| crystal | method | remark | result |
|---|---|---|---|
| cubic BN(110) on trigonal Si3N4(10-10) | r2SCAN+rVV10 with HSE06 band edges | - | valence offset (film less substrate) -0.38 eV; conduction offset (film less substrate) -0.73 eV |
| TaO2(100) on a hexagonal Si3N4(10-10) substrate | r2SCAN+rVV10 with HSE06 band edges | this method failed a lab check: a barrier's change between two metals on one substrate | electron barrier 3.25 eV; hole barrier 2.54 eV |
| crystalline Zr3Mg on amorphous ZrO2 | r2SCAN with HSE06 band edges | a learned potential made the glass; doubtful | hole barrier 4.249 eV |
| MgB2(10−11) with a Be(0001) overlayer | r2SCAN+rVV10 | - | work of separation 2.55 J/m²; work of adhesion (at most twice the metal's surface energy) 2.55 J/m²; contact angle 74 degrees; spacing 1.56 Å |